| Compound | Space group | Case | Functional | Result |
|---|---|---|---|---|
| GeSi4C | P3m1 | neutral Ge vacancy, 24-atom cell, from the pure elements | MACE-MPA-0 (machine-learned potential) | E_form 2.91 eV |
| CrSBr | Pmmn | neutral Cr vacancy, 36-atom cell | DFT (LDA) | net spin magnetisation per cell 30 μB; highest spin magnetic moment among all atomic sites 3.010 μB |
| BaSr3Mg2P3Cl3 | Cm | - | DFT-r2SCAN | harmonic average of the effective mass of holes over crystal directions 1.157 m₀ |
| rock-salt LaAs | Fm-3m | - | DFT-PBEsol | electronic density of states near the Fermi level (within about 0.4 eV) 0.171 states/eV per atom |